First-principles data

Ti3Al2 in R-3m, rhombohedral | DFT-LDA | net moment: 0.00 μB per atom
BeMg3SeTeS2 in Cm, monoclinic, -1.6% uniaxial deformation along [010] | GGA-PBEsol | lowest optical phonon at the zone centre (negative if imaginary): 58.15 cm⁻¹ | mean electronic relative permittivity: 5.111 | long-wavelength refractive index (mean over directions): 2.261
Nb2Pt3 in I4/mmm | GGA-PBEsol | bulk modulus: 256 GPa
ordered Zr0.2Ti0.8C in I4/m, tetragonal | GGA-PBEsol | lowest optical phonon at the zone centre (negative if imaginary): 266.9 cm⁻¹ | resistivity from phonons at 300 K (in the basal plane): 16.06 μΩ cm | resistivity from phonons at 300 K (along c): 16.36 μΩ cm | electron-phonon coupling constant λ: 0.211 | electrons' mean free path at 300 K: 18.52 nm
K5H4F in Immm, orthorhombic | GGA-PBEsol (remark: without LO-TO splitting) | top optical phonon: 764 cm⁻¹
ordered NaInS1.5Se0.5 in C2, monoclinic | PET-MAD-S 1.6 (machine-learned potential) | energy of formation: -1.07 eV per atom
MgIn2HfO6 in R3 | r²SCAN+D3(BJ) | energy of formation: -2.64 eV per atom
Cd3HgSeTe3 in R3m | r²SCAN+D3(BJ) | mean electron mass: 0.06 electron masses
SnZrPb2O7 in C2, monoclinic | MACE-MPA-0 (machine-learned potential) (remark: without LO-TO splitting) | top optical phonon: 608 cm⁻¹
W2TaVC4 in R-3m | MACE-MPA-0 (machine-learned potential) | bulk modulus: 367 GPa
ordered AlAs0.4P0.6 in R3m, rhombohedral, (0001)-plane biaxial strain: +1.5%, cell clamped out of plane | GGA-PBEsol (remark: without LO-TO splitting) | top optical phonon: 441 cm⁻¹
LaYSbC2 in I4mm, tetragonal | r²SCAN | energy of formation: 0.20 eV per atom
Fr2Ga2P2O in C2/m | PET-MAD-S 1.6 (machine-learned potential) | bulk modulus: 30 GPa
ordered Sr0.5Ca2.5Ga2As4 in C2, monoclinic | HISS | hole mass (harmonic mean over directions): 0.253 m_e | energy of mixing from Ca3Ga2As4 and Sr3Ga2As4 in the C2/c structure: 14.16 meV/atom
CsRb2InBr4 in P2/m | DSH | computed band gap: 5.44 eV
ZrMoN in P4/nmm, tetragonal, under an applied pressure of 8 GPa | HSE (remark: without LO-TO splitting) | top optical phonon: 599 cm⁻¹
KNa4CuO2Se in P4/mmm, tetragonal, +1.5% uniaxial deformation along [001] | r²SCAN | volume: 20.9 Å³ per atom
Cd2MnI5Cl in Cm | DFT-LDA | computed band gap: 0.88 eV
TaMoS3Te in P3m1, +2% biaxial strain in the (0001) plane, other dimensions held | DFT-LDA | computed band gap: 0.00 eV
Si5C in P3m1, trigonal | r²SCAN | energy of formation: 0.27 eV per atom
HfMoN2 in P-6, hexagonal | PET-OMAD-S (machine-learned potential) (remark: without LO-TO splitting) | top optical phonon: 696 cm⁻¹
CrNbHfN3 in Imm2, orthorhombic | BEEF-vdW | computed band gap: 0.00 eV
CaGaH5 in P2_1, monoclinic | GGA-PBEsol | computed band gap: 2.05 eV
BaCo2Sn2 in I4/mmm, tetragonal | HSE (remark: doubtful: the cell isn't fully relaxed) | net moment: 0.92 μB per atom